Calculated properties

According to HISS, B2 Co3 Ga2 (No. 65) has a mean atomic volume of 9 Å³/atom.
According to GW (G0W0 from r²SCAN), AgNaIn2Se4 (I-42m) has a computed band-gap energy of 1.5 eV.
According to DFT (r2SCAN), Y2Al3GaN6 (P4mm) (at 5 GPa) has a density of states N(E) averaged over approximately EF ± 0.4 eV of 0.049 states/eV per atom.
According to DFT (PBEsol), Pt2 Rh1 Ru5 (No. 156) (uniaxial [11-20] strain of +2.25%, laterally clamped) has a density of states N(E) averaged over approximately EF ± 0.2 eV of 1.042 states/eV per atom, a strain-induced change in total energy of 10.74 meV per atom and a uniaxial stress (tension positive) of 11.01 GPa.
At the DFT (r2SCAN) level, Nb2NiBi (P21/m) shows a computed band-gap energy of 0.0 eV.
At the DFT (r2SCAN) level, CrPd2 (Cmcm) (remark: not the ground state) shows a mean atomic volume of 15 Å³/atom.
At the DFT (PBEsol) level, As2 La2 O2 Ti1 Zn1 (No. 115) shows a frequency of the lowest Γ-point optical mode (negative values denote imaginary frequencies) of 66.05 cm-1.
In experiments on Cu1 Zn1 (Pm-3m), the band gap is 0 eV (metallic, no gap). According to hybrid DFT (HSE06), Cu1 Zn1 (No. 59) (remark: doubtful: it relaxed to a cell whose proportions differ from the given one's by over 8%) has a computed band-gap energy of 0.0 eV.
According to HSE06+D3, C10H4F2O2S (No. 62) has a largest F–ligand distance in the first coordination shell of 1.349 Å.
According to MACE-MPA-0 (machine-learned potential), Al1 Ni4 Ru3 (No. 47) has a Hill shear modulus of 93.75 GPa, a Young's modulus (Voigt–Reuss–Hill average) of 244.0 GPa, a νH of 0.301, a longitudinal sound speed in the polycrystalline material of 5.903 km s⁻¹, a polycrystalline transverse sound velocity of 3.148 km s⁻¹ and a ΘD (elastic) of 452.4 K.
At the DFT (r2SCAN) level, Cu1 Ni2 Ti5 (No. 44) shows a mean atomic volume of 14 Å³/atom.
According to LC-ωPBE, Ag1 C4 N3 (No. 46) (biaxial ε∥ = +1.6%, (010) plane) has a computed minimum direct band gap of 10.15 eV.
At the PET-OMAD-S (machine-learned potential) level, Cu2 Nb1 Sn4 Zr1 (No. 8) (at a pressure of 8 GPa) shows a mean atomic volume of 18 Å³/atom.
At the DFT (r2SCAN) level, BaPd3Ge (Imma) shows a computed band-gap energy of 0.0 eV.
According to DFT (LDA), In4C3 (R-3m) has a density of states N(E) averaged over approximately EF ± 0.2 eV of 0.055 states/eV per atom.
Measurements on unstrained Cd2 Ge1 O4 (amorphous) find an optical gap of 3.4 eV. At the vdW-DF-C09 level, Cd2 Ge1 O4 (No. 139) (in the Pb2GeO4 lattice) shows a computed band-gap energy of 0.0 eV.